Computed values

## interstitial H in amorphous Ga-Zn oxide (Ga:Zn = 5:1), Fermi level at the conduction band minimum, against ½H2
HSE06 (relaxed in HSE06) results
remark: a learned potential made the glass; not checked against measurements
inter-sample standard deviation of the defect formation energy at its most stable site, charge +1: 0.27 eV
standard deviation across samples of the formation energy at the most stable site in charge state -1 (hydride only for charge -1): 0.16 eV

## hydrogen interstitial in low-density a-InGaZnO4 with a density of 4.75 g cm⁻³, E_F = E_CBM, μ = ½E(H2)
HSE06 (relaxed in HSE06) results
remark: a learned potential made the glass; not checked against measurements
inter-sample standard deviation of the defect formation energy at its most stable site, charge +1: 0.19 eV
standard deviation across samples of the formation energy at the most stable site in charge state -1 (hydride only for charge -1): 0.15 eV